formula & system & theory & remark & ⁷¹Ga quadrupole coupling constant (C_Q) [MHz] & η$_{Q}$ \\
\hline
glassy InGaZnO$_{4}$ & Ga atom (bonded to 4 O; 3.10 Å from the defect) at an O vacancy holding two H (charge 0; as two H on metals; the missing O was bonded to 2 Ga and 1 Zn; nearest metals Ga at 1.9 Å, Zn at 2.1 Å, Ga at 2.5 Å, Ga at 3.1 Å and Zn at 3.4 Å) & DFT-r2SCAN & such values missed their lab check; a learned potential made the glass; the sign means little, as η is near 1 & -16.9 & 0.96 \\